With rev-vdW-DF2, we obtain for an ordered monolayer of the alkyne C12H5F17 (R-C≡CH → RCC* + ½ H2, R = 1H,1H,2H,2H-perfluorodecyl) on bare Ta(110) (3.26 molecules per nm², 1 per cell) (remark: this kind of calculation missed its lab check) a monolayer thickness (from the uncoated surface's top atom to the molecules', not counting H) of 13.5 Å.

With rev-vdW-DF2, we obtain for an ordered monolayer of the phosphonic acid C8H19O3P (R-PO(OH)2 → RPO3* + H2, R = octyl) on bare Pt(111) (5 molecules per nm², 1 per cell) (remark: this kind of calculation missed its lab check) a monolayer thickness (from the uncoated surface's top atom to the molecules', not counting H) of 11.5 Å.